First-principles data

delafossite AuAlO2 (R-3m, no. 166)
functional: G0W0 with spin-orbit coupling
theoretical electronic band gap: 1.7 eV

orthorhombic ZnSiAs2 (zinc silicon diarsenide) (Pna2_1, no. 33)
functional: r2SCAN
ρ: 4.70 g/cm3
energy relative to the most stable decomposition products: 8 meV atom⁻¹
crystal binding energy relative to isolated atoms: 3.23 eV atom⁻¹
experimental value: ZnSiAs2 (chalcopyrite, I-42d): density 4.7 g/cm³

Na2S2O7 (P-1)
functional: a fit to the RPA's screening (on r2SCAN's bands)
reciprocal screening length: 1.41 Å⁻¹

tetragonal Ba3Ir2O7 (I4/mmm, no. 139), neutral O vacancy defect (Vac_{O})
functional: r2SCAN
ΔM_tot per vacancy: 1.73 μ_B

Hg30Be8SnTcSe40 (P1)
functional: r2SCAN+rVV10
shear elastic modulus: 16 GPa
E: 44 GPa

rhombohedral La3IrO6 (R-3, no. 148)
functional: DD-r2SCANH with spin-orbit coupling
theoretical electronic band gap: 3.7 eV

RbMo2O4 (P-1)
functional: r2SCAN
mean surface energy of the equilibrium morphology: 0.67 J/m^2
percentage area of the main crystallographic form in the equilibrium habit: 47 %
flatness of the equilibrium crystal habit: 2.25
elongation of the equilibrium crystal shape: 1.27
degree of sphericity of the equilibrium crystal habit: 0.78
formation energy of a 5 nm nanoparticle: -1.965 eV atom⁻¹

orthorhombic Ca2YNiGa3 (Imm2, no. 44)
functional: PBEsol
mean atomic volume: 22 Å3/atom